Computed values

r²SCAN ΔSCF run on 4H-SiC, Re-on-Si substitution (Re_Si), 4H polytype, charge -1, on the Si site with 4 C at 1.89 to 1.90 Å, atom: C with 3 Si at 1.86 Å and 1 Re at 2.03 Å, 2.0 Å from the defect (remark: such values missed their lab check) finished: ΔE_B(C 1s) relative to the same site in the perfect lattice = -0.70 eV, ΔE_B(C 1s) relative to the perfect-crystal C site average = -0.67 eV, initial-state term of ΔE_B(C 1s) (defective minus perfect crystal, same site) = -0.48 eV, final-state term of the C 1s CLS (referenced to the equivalent site in the defect-free bulk) = -0.22 eV
HSE06 ΔSCF on r²SCAN+rVV10 geometries run on hydroxylated anatase TiO2(001), with 4.7 terminal OH per nm², C atom (in C4H12NSi; bonded to 2 H, N and C; one of 2 alike) of the adsorbed product of the step O-H* + SiH2(NEt2)2 → O-SiH2(NEt2)* + HNEt2, coverage 0.78 per nm² (remark: not checked against measurements; the real surface's full reconstruction is left out; the product may have lower forms) finished: ΔE_B(C 1s) relative to gas-phase bis(diethylamino)silane (C bonded to 2 H, N and C) = -0.53 eV
r²SCAN ΔSCF on r²SCAN+rVV10 geometries run on clean C54 TiSi2(001) surface, C atom (in C4H10N; bonded to 2 H, N and C; one of 2 alike) of reacted Ta(NtBu)(NEt2)3 (split into C12H29N3Ta (on Si and Ti) and C4H10N (on Si and Ti)), surface coverage 0.64 nm⁻² (remark: not checked against measurements; the thin slab distorts; the surface is metastable, as it has a lower form; other products may be lower) finished: core-level C 1s binding-energy shift (relative to C bonded to 2 H, N and C in gaseous Ta(NtBu)(NEt2)3, a mean over 6 such atoms, after adding the adsorbate-free surface's work function) = -1.32 eV, initial-state part of the C 1s shift (relative to C bonded to 2 H, N and C in gaseous Ta(NtBu)(NEt2)3, a mean over 6 such atoms, after adding the adsorbate-free surface's work function) = 0.59 eV, final-state (screening) part of the C 1s shift (relative to C bonded to 2 H, N and C in gaseous Ta(NtBu)(NEt2)3, a mean over 6 such atoms, after adding the adsorbate-free surface's work function) = -1.91 eV
r²SCAN ΔSCF on r²SCAN+rVV10 geometries run on α-cristobalite SiO2(101) with OSiMe3 and OH coverages of 2.4 and 2.4 nm⁻², C atom (in a molecule with no bond to the surface; bonded to 2 H, O and C; one of 4 alike) of intact adsorbed Si(OEt)4, surface coverage 0.61 nm⁻² (remark: not checked against measurements; one of several forms of this termination) finished: C 1s XPS binding-energy shift from gaseous TEOS C bonded to 2 H, O and C = -0.64 eV, initial-state part of the C 1s shift (relative to C bonded to 2 H, O and C in gaseous Si(OEt)4) = 0.24 eV, final-state (screening) part of the C 1s shift (relative to C bonded to 2 H, O and C in gaseous Si(OEt)4) = -0.88 eV